Relaxed structures from a DFT study of the reaction Si3H8* → SiH3SiHSiH3* + H* on Si-terminated NbSi2(10-12) precovered with 7.8 CH3 per nm²

They can include metastable forms and reference structures, such as a clean host or a free molecule. Learned potentials proposed many of the starting structures, and made any amorphous part.

A slab (C12H36Nb27Si60), relaxed in rev-vdW-DF2 with the first 45 atoms held:
135
Lattice="14.3393 0 0 -4.658 10.7008 0 0 0 27.5" pbc="T T F"
Si 10.837 1.617 6
Si 6.56 2.243 6.037
Si -0.275 5.184 6
Si 9.787 5.81 6.037
Si 2.952 8.751 6
Si -1.325 9.377 6.037
Si 13.782 0.504 6.487
Si 2.67 4.071 6.487
Si 5.897 7.638 6.487
Nb 8.364 0.541 6.881
Si 4.105 1.081 6.863
Nb 11.592 4.108 6.881
Si 7.332 4.648 6.863
Nb 0.479 7.674 6.881
Si 10.559 8.215 6.863
Nb 0.284 2.986 7.313
Nb 3.511 6.553 7.313
Nb 6.738 10.12 7.313
Nb 1.702 0.082 7.744
Nb 4.929 3.648 7.744
Nb 8.156 7.215 7.744
Si 9.119 3.031 7.763
Si -1.993 6.598 7.763
Si 1.234 10.165 7.763
Si 12.238 1.901 8.138
Si 1.126 5.468 8.138
Si 4.353 9.035 8.138
Si 6.803 2.023 8.588
Si 2.526 2.649 8.626
Si 10.03 5.59 8.588
Si 5.753 6.216 8.626
Si -1.082 9.157 8.588
Si 8.981 9.783 8.626
Si 9.748 0.911 9.076
Si -1.364 4.478 9.076
Si 1.863 8.045 9.076
Nb 4.331 0.947 9.47
Si 0.071 1.487 9.451
Nb 7.558 4.514 9.47
Si 3.298 5.054 9.451
Nb 10.785 8.081 9.47
Si 6.525 8.621 9.451
Nb 10.589 3.393 9.901
Nb -0.523 6.96 9.901
Nb 2.704 10.526 9.901
Nb 11.998 0.493 10.283
Si 5.063 3.437 10.329
Si 8.32 6.998 10.302
Nb 4.13 7.641 10.276
Si -2.789 10.575 10.326
Nb 0.912 4.069 10.417
Si 8.204 2.298 10.679
Si 11.434 5.866 10.688
Si 0.341 9.402 10.727
Si 1.738 6.679 11.12
Si 4.958 10.194 11.119
Si 5.964 6 11.223
Si 9.17 9.577 11.226
Si 12.841 3.049 11.278
Si 2.696 2.451 11.401
Si 5.669 1.359 11.767
Si 8.912 4.896 11.787
Si -2.106 8.436 11.804
Nb 0.288 1.304 11.982
Nb 3.565 5.002 11.959
Nb 6.766 8.524 11.985
Si 10.376 1.894 12.121
Si -0.791 5.519 12.131
Si 2.576 8.983 12.202
Nb 3.345 0.156 12.418
Nb 6.576 3.779 12.389
Nb 9.819 7.329 12.358
Nb 7.965 0.809 12.753
Nb 11.163 4.447 12.788
Si 4.498 7.537 12.817
Si 12.017 0.287 12.901
Nb 0.239 7.906 12.96
Si 1.268 4.926 13.232
Si 7.433 6.319 13.173
Si -3.599 9.818 13.227
Si 4.209 2.831 13.313
Si 1.029 10.341 13.536
Si 8.891 3.079 13.606
Si -2.274 6.748 13.713
Si 5.194 9.918 13.731
Si 2.539 6.865 13.938
H -1.506 3.906 14.195
Si 13.49 1.486 14.33
H 6.328 4.295 14.547
H 11.393 2.806 14.571
H -1.512 10.686 14.585
C 6.697 5.361 14.671
H 7.724 0.766 14.848
C 12.446 3.045 14.79
C -2.51 10.172 14.782
C 6.66 0.375 15.016
H 0.707 3.227 15.015
C 0.897 4.309 15.012
H 5.81 5.911 15.017
C 3.804 2.603 15.179
H 2.727 2.422 15.298
C 0.301 8.043 15.304
H 1.609 0.187 15.412
H -2.237 9.285 15.363
H 6.147 1.211 15.502
C 9.171 3.393 15.494
H 0.04 4.836 15.454
H 7.44 5.313 15.477
H 4.329 1.76 15.643
H 1.778 4.493 15.637
C -2.61 6.718 15.617
H -0.51 8.706 15.634
C 5.455 9.648 15.611
H 4.061 3.522 15.729
H 2.167 10.27 15.747
H 12.515 3.35 15.846
H 9.63 4.36 15.755
H 3.768 5.806 15.833
C 3.078 6.661 15.763
H 0.124 7.051 15.751
H 10.709 7.102 15.777
H 1.216 8.433 15.769
H 6.167 8.834 15.817
H 9.81 2.59 15.891
H 9.079 10.174 15.873
C 13.536 0.548 15.998
H 8.198 3.322 16.003
H 11.744 5.669 15.954
H 5.855 10.579 16.042
H 3.624 7.556 16.096
H 4.502 9.433 16.118
H -1.907 7.284 16.243
H 12.568 0.659 16.51
H 2.239 6.497 16.451
H -0.032 0.966 16.666
